Calculated properties

When the Si-vacancy pair (Si_Al–V_N) in AlN (charge +1, spin 1/2, about Cs symmetry, nucleus: Al with 3 N at 1.87 to 1.89 Å, 3.2 Å from the atom with the most spin) is calculated with r2SCAN on HSE06 geometries, the e²qQ/h of ²⁷Al is 13.5 MHz and the spin-up minus spin-down electron count in the atom's Voronoi cell is 0.093 electrons.